Calculated properties

formula & space group & method & remark & hole effective mass (harmonic mean over directions) [m_e] \\
\hline
MgMnO$_3$ & Cmcm & r2SCAN & not the ground state; doubtful & 3.569 \\